Calculated properties

[hybrid DFT (HSE06)] Zn3(HPO4)(SeO3)2·H2O (1-10) surface [P-1], outermost layer O, subsurface a half layer of O, a half layer of Se, H, a half layer of O, ZnSe, O and O, from the bulk band edges: ionization potential (IP) = 8.70 eV
[hybrid DFT (HSE06)] La4Ga2O9 cuspidine (011) surface, outermost layer 2 O (out of 3 O), subsurface O, O, 2 Ga, 2 La, O (out of 3 O) and O, from the bulk band edges: ionization potential (IP) = 7.19 eV
[DFT (r2SCAN)] Bi2TeO6 (110) surface [Cmce], outermost layer O, subsurface Bi, from the bulk band edges: ionization potential (IP) = 7.10 eV
[DFT (r2SCAN)] strontium diselenite (100) surface [P-1], outermost layer O, subsurface O and 2 Se, from the bulk band edges: ionization potential (IP) = 6.83 eV